Computed values

With LAK on r²SCAN geometries, we obtain for an O atom (bonded to 1 In and 3 Ga; 3.57 Å from the defect) at an O vacancy holding two H (charge 0; as two H on metals; the missing O was bonded to 3 In and 1 Zn; nearest metals Zn at 1.9 Å, In at 2.2 Å, In at 2.2 Å, In at 2.3 Å and Ga at 3.1 Å) in amorphous InGaZnO4 generated with a cooling rate of 3 K/ps (remark: such values missed their lab check; a learned potential made the glass) an oxygen-17 quadrupolar coupling C_Q of -2.75 MHz.